DFT-HSE06 gives interstitial H in La2(SeO3)3 (Pnma) a trap level Et − Ev (-1/+1) of 3.33 eV and a trap depth Ec − Et (-1/+1) of 1.73 eV.

DFT-r2SCAN predicts that the (0 1 0) surface plane of strontium fluoroberyllate (P2₁/c, #14) (terminated by SrF over F) has an energy of occupied surface states above the valence band maximum of 0.32 eV and a mean tensile surface stress (τ11 + τ22)/2 of 1.1 N/m.

DFT-HSE06 gives the (1 0 0) surface plane of Ba₂FeO₃F (P4/nmm, #129) (terminated by Ba₂FeO₃F over Ba₂FeO₃F, from the bulk band edges) a CBM depth below vacuum of 0.69 eV.

DFT-r2SCAN predicts that electron self-trapping in krieselite (Al₂GeO₄F₂) has a polaron self-trapping energy of 0.31 eV, a level position below the CBM of 2.12 eV, a lattice deformation energy of 1.81 eV and a hopping activation energy Ea of 0.31 eV.